First-principles data

Formula	Space group	System	Functional	Result
LiAlS2	I-42d	-	DD-PBE0	computed smallest direct gap 5.292 eV
intermetallic YCdIn₂	C2/m, no. 12	-	HSEsol+SOC	volume 23.1 Å³/atom
Ta2W3CN4	P-6m2	-	DFT (PBEsol)	lowest optical phonon at the zone centre (negative if imaginary) 70.29 cm⁻¹; resistivity from phonons at 300 K (in the basal plane) 100.0 μΩ cm; resistivity from phonons at 300 K (along c) 186.5 μΩ cm; electron-phonon coupling constant λ 1.468; electrons' mean free path at 300 K 1.690 nm
intermetallic Pd₇Cu	Fm3̄m, no. 225	-	DFT (LDA)	volume 13.8 Å³/atom
lithium sodium silver iodide (LiNa₂AgI₄)	I4̄2m, no. 121	-	DFT (PBEsol)	bulk modulus 15 GPa
MgCdZn4O6	Pmm2	-	PET-OMat-S+D3(BJ) (machine-learned potential)	volume 12.8 Å³/atom
Zn₅S₂SeTe₂	Cm, no. 8	biaxial ε_∥ = +1%, (001) plane	SevenNet-0 (machine-learned potential)	energy relative to the unstrained cell 1.016 meV/atom; mean in-plane stress, positive in tension 0.664 GPa
cadmium mercury zinc telluride (Cd₂Hg₂ZnTe₅)	R3m, no. 160	-	HSEsol	computed band gap 0.69 eV